DFT results

MoCoRh$_{5}$Pb (space group Pmmm, #47) was studied in WC+SOC, where its electronic DOS in a window of about ±0.2 eV centered on the Fermi energy equals 0.818 states/eV per atom.
MgInCu (space group P4/nmm, #129) was studied in PBEsol (remark: without LO-TO splitting), where its highest optical phonon frequency at Γ equals 247 cm⁻¹.
ScBi2O4Br (space group P4/mmm) was studied in PBEsol, where its bulk modulus B$_{0}$ equals 80 GPa.
Within r2SCAN+rVV10, SnAs (space group C2/m, #12) is found to have a ΔE$_{f}$ of -0.1 eV atom⁻¹.
PbCd$_{2}$S$_{3}$ (space group Imm2, #44) was studied in r2SCAN, where its static ε$_{r}$ equals 11.
Within HSE06, NbVPt3Zn (space group I4/mmm) is found to have a ΔE$_{f}$ of -0.7 eV atom⁻¹.
Within optPBE-vdW, Bi2STeBr2 (space group P3m1) is found to have a ΔE$_{f}$ of -0.7 eV atom⁻¹.
Within HISS, Ti$_{3}$WAu$_{2}$ (space group P4/mmm, #123) is found to have an electronic DOS in a window of about ±0.2 eV centered on the Fermi energy of 0.497 states/eV per atom and a degree of spin polarisation around E$_{F}$ of -5.29 %.
K$_{2}$AgSb (space group Cmcm, #63) was studied in r2SCAN (remark: without LO-TO splitting), where its highest optical phonon frequency at Γ equals 191 cm⁻¹.
ZrRuZnIn (space group F$\bar{4}$3m, #216) was studied in HSE06 (remark: doubtful: it includes the strain energy of another functional's geometry), where its ΔE$_{f}$ equals -0.3 eV atom⁻¹.
Within HSE06, TaPd$_{2}$Al (space group P4/mmm, #123) ((001) plane strained biaxially by +1%) is found to have a calculated band-gap energy of 0.0 eV.
Within LDA, Li3SbS4 (space group I-42m) is found to have a ΔE$_{f}$ of -0.9 eV atom⁻¹.